{"formula": "Mn3NiP2", "sg": "Pmc21", "xc": "r2SCAN", "maximum local magnetic moment [Bohr magnetons]": 3.69, "spontaneous magnetization [T]": 0.77, "magnitude of the spin polarisation P at the Fermi energy [%]": 65, "energy of the lowest non-ferromagnetic order relative to the ferromagnetic state [meV per magnetic atom]": -79}
{"formula": "La4RhSi5O18", "sg": "P1", "xc": "r2SCAN", "remark": "the magnetic order is undecided", "maximum local magnetic moment [Bohr magnetons]": 0.45, "spontaneous magnetization [T]": 0.03, "energy of the lowest non-ferromagnetic order relative to the ferromagnetic state [meV per magnetic atom]": 0.0}